HSE06+D3(BJ) run on C4H7I2NS2 in Cc finished: theoretical E_gap = 3.30 eV